When C replacing N in wurtzite aluminum nitride (charge +1, spin 1, about C1 symmetry, nucleus: N with 4 Al at 1.87 to 1.91 Å, 3.09 Å from the atom with the most spin, mean of 3 alike) is calculated with HSE06, the a_iso(¹⁴N) is 2.10 MHz, the ¹⁴N anisotropic hyperfine constant b (A∥ = a + 2b) is 1.90 MHz, the quadrupolar coupling constant CQ for nitrogen-14 is 0.45 MHz, the η_EFG is 0.54, the spin density integrated over the atom's Voronoi cell is 0.064 electrons and the l = 0 projected spin population in the atom's PAW sphere is 0.002 electrons.
When a Si-site vacancy complexed with O at an interstitial site in β-silicon nitride (charge +3, spin 1/2, about C1 symmetry, nucleus: N with 1 N at 1.36 Å and 2 Si at 1.77 to 1.83 Å, 1.36 Å from the atom with the most spin) is calculated with r2SCAN on HSE06 geometries (remark: in a test radical the isotropic part was over 25% off the all-electron value), the a_iso(¹⁴N) is 5.93 MHz and the ¹⁴N anisotropic hyperfine constant b (A∥ = a + 2b) is 6.48 MHz.
We ran PBEsol on HSE06 geometries on Sn replacing Ga complexed with a Ga-site vacancy in alpha-gallium nitride (charge -1, spin 1/2, about C1 symmetry, nucleus: N with 4 Ga at 1.94 to 1.96 Å, 2.97 Å from the atom with the most spin, the lower in isotropic coupling's size of 2 such) and found that its a_iso(¹⁴N) is 3.88 MHz, its ¹⁴N anisotropic hyperfine constant b (A∥ = a + 2b) is 1.98 MHz, its quadrupolar coupling constant CQ for nitrogen-14 is 0.08 MHz and its spin density integrated over the atom's Voronoi cell is 0.037 electrons.